DFT-PBEsol run on monoclinic Ru₂GeSi (P2₁) finished: distance from silicon to the closest atom in its first coordination shell = 2.395 angstrom, maximum distance from Si to its first-shell neighbors = 2.995 angstrom
DFT-r2SCAN run on monoclinic WSiC₂ (Cm) finished: distance from silicon to the closest atom in its first coordination shell = 1.841 angstrom, maximum distance from Si to its first-shell neighbors = 1.950 angstrom
DFT-r2SCAN run on TiSiO4 (P2) finished: distance from silicon to the closest atom in its first coordination shell = 1.616 angstrom, maximum distance from Si to its first-shell neighbors = 1.635 angstrom
DFT-PBE run on monoclinic PbGe₂SiO₈ (C2) finished: distance from silicon to the closest atom in its first coordination shell = 1.648 angstrom, maximum distance from Si to its first-shell neighbors = 1.649 angstrom
DFT-PBE run on HfTi2SiO8 (C2/m) finished: distance from silicon to the closest atom in its first coordination shell = 1.789 angstrom, maximum distance from Si to its first-shell neighbors = 1.924 angstrom
DFT-r2SCAN run on monoclinic CaFeSi₂O₆ (C2/c) finished: distance from silicon to the closest atom in its first coordination shell = 1.592 angstrom, maximum distance from Si to its first-shell neighbors = 1.687 angstrom
DFT-PBE run on monoclinic Ni₄Si₃Ge (Pm) finished: distance from silicon to the closest atom in its first coordination shell = 2.281 angstrom, maximum distance from Si to its first-shell neighbors = 2.745 angstrom
DFT-PBE run on GeSi2O6 (C2) finished: distance from silicon to the closest atom in its first coordination shell = 1.627 angstrom, maximum distance from Si to its first-shell neighbors = 1.637 angstrom
DFT-PBEsol run on GeSiN2O (Cm) finished: distance from silicon to the closest atom in its first coordination shell = 1.638 angstrom, maximum distance from Si to its first-shell neighbors = 1.743 angstrom
DFT-PBE run on Ni2Pt2GeSi3 (Pm) finished: distance from silicon to the closest atom in its first coordination shell = 2.355 angstrom, maximum distance from Si to its first-shell neighbors = 2.845 angstrom
DFT-PBE run on monoclinic Sn₃Si₅ (C2/c) finished: distance from silicon to the closest atom in its first coordination shell = 2.360 angstrom, maximum distance from Si to its first-shell neighbors = 2.668 angstrom
DFT-r2SCAN run on monoclinic Si₄CSn₃ (Pm) finished: distance from silicon to the closest atom in its first coordination shell = 1.905 angstrom, maximum distance from Si to its first-shell neighbors = 2.596 angstrom
DFT-PBEsol run on monoclinic Ti₂TaNbSi₈ (Cm) finished: distance from silicon to the closest atom in its first coordination shell = 2.412 angstrom, maximum distance from Si to its first-shell neighbors = 2.770 angstrom
DFT (LDA) run on TaVSi4 (P2) finished: distance from silicon to the closest atom in its first coordination shell = 2.436 angstrom, maximum distance from Si to its first-shell neighbors = 3.211 angstrom
DFT-PBE run on SnGeSi2O8 (C2) finished: distance from silicon to the closest atom in its first coordination shell = 1.636 angstrom, maximum distance from Si to its first-shell neighbors = 1.642 angstrom
DFT-r2SCAN run on monoclinic HfGe₂Si₃N₈ (C2) finished: distance from silicon to the closest atom in its first coordination shell = 1.702 angstrom, maximum distance from Si to its first-shell neighbors = 1.823 angstrom